Task: estimate the transition-state theory on PBEsol with r2SCAN+rVV10's prefactor result for one adsorbed indium atom on a dimerized Ge(100)-(2×1) surface whose dimer atoms each carry a single hydrogen atom (remark: the same calculation in r2SCAN+rVV10 missed its lab check on barriers).
Answer: rate per path of hopping in the second easiest direction (25 °C) 91000 s⁻¹, rate per path of hopping in the second easiest direction (100 °C) 2.3e+06 s⁻¹, rate per path of hopping in the second easiest direction (250 °C) 8.8e+07 s⁻¹ and rate per path of hopping in the second easiest direction (400 °C) 6.7e+08 s⁻¹

Task: estimate the transition-state theory on rev-vdW-DF2 result for a single Pd atom adsorbed on the pristine β-Mo2N(001) surface (remark: the same calculation in r2SCAN+rVV10 missed its lab check on barriers).
Answer: rate per path of hopping in the second easiest direction (25 °C) 7.5e-11 s⁻¹, rate per path of hopping in the second easiest direction (100 °C) 2.6e-06 s⁻¹, rate per path of hopping in the second easiest direction (250 °C) 0.37 s⁻¹ and rate per path of hopping in the second easiest direction (400 °C) 270 s⁻¹

Task: estimate the transition-state theory on rev-vdW-DF2 with r2SCAN+rVV10's prefactor result for a single chlorine adatom on a bare GaN(10-10) surface (remark: the same calculation in r2SCAN+rVV10 missed its lab check on barriers).
Answer: rate per path of hopping in the second easiest direction (25 °C) 1.9e-10 s⁻¹, rate per path of hopping in the second easiest direction (100 °C) 6.2e-06 s⁻¹, rate per path of hopping in the second easiest direction (250 °C) 0.86 s⁻¹ and rate per path of hopping in the second easiest direction (400 °C) 610 s⁻¹

Q: What does transition-state theory on r2SCAN+rVV10 give for a single Al adatom on Si(100)-(2×1), with one OH and one H on each dimer, and every OH on the same side of the row (remark: this method missed its lab check on barriers; the adatom is only metastable, as it can react with the surface; may depend on the cell and k-mesh)?
A: The rate per path of hopping in the second easiest direction (25 °C) is 0.69 s⁻¹, the rate per path of hopping in the second easiest direction (100 °C) is 310 s⁻¹, the rate per path of hopping in the second easiest direction (250 °C) is 330000 s⁻¹ and the rate per path of hopping in the second easiest direction (400 °C) is 1.6e+07 s⁻¹.

Q: What does transition-state theory on r2SCAN+rVV10 give for a single Os adatom on W(100) (remark: this method missed its lab check on barriers; the slab's magnetism may be an artefact)?
A: The rate per path of hopping in the second easiest direction (25 °C) is 4.2e-23 s⁻¹, the rate per path of hopping in the second easiest direction (100 °C) is 3.9e-16 s⁻¹, the rate per path of hopping in the second easiest direction (250 °C) is 3.4e-08 s⁻¹ and the rate per path of hopping in the second easiest direction (400 °C) is 0.00088 s⁻¹.

Task: estimate the transition-state theory on RPBE with r2SCAN+rVV10's prefactor result for an individual cobalt adatom on a two-monolayer pseudomorphic rhodium film on Cu(111) (remark: not checked against measurements; probably depends on the cell's size; the added element's arrangement is assumed).
Answer: rate per path of hopping in the second easiest direction (25 °C) 1.1e+10 s⁻¹, rate per path of hopping in the second easiest direction (100 °C) 3.2e+10 s⁻¹ and rate per path of hopping in the second easiest direction (250 °C) 1.2e+11 s⁻¹

Task: estimate the transition-state theory on r2SCAN+rVV10 result for an individual Si atom on the (110) surface of Al (remark: this method missed its lab check on barriers).
Answer: rate per path of hopping in the second easiest direction (25 °C) 2.6e-05 s⁻¹, rate per path of hopping in the second easiest direction (100 °C) 0.072 s⁻¹, rate per path of hopping in the second easiest direction (250 °C) 590 s⁻¹ and rate per path of hopping in the second easiest direction (400 °C) 87000 s⁻¹